Simulation summary

alpha-cristobalite SiO$_2$ (101) surface carrying 4.9 × 10¹⁴ single silanols/cm², band of the Hf-O stretch of O bonded to Hf and Si (mixed with the symmetric Si-Cl stretch of Cl bonded to Si; skeletal bend at Si bonded to three Cl and O; one mode per cell) at the reacting site after the step Hf-O-H* + SiCl4 → Hf-O-SiCl3* + HCl (earlier: HfCl4 binds at O-H and loses Cl as HCl, then H2O replaces the grafted group's Cl with OH, releasing HCl (three times)), 1.6 nm² cell by rev-vdW-DF2 (remark: the product may have lower forms) => d$_{avg}$ of the bonds involved in the stretching mode 1.973 Å